Ba2SrTeO6 [R-3]
functional: r2SCAN+rVV10
density: 6.19 g/cm³
energy above competing phases: -45 meV/atom
cohesive energy: 5.24 eV/atom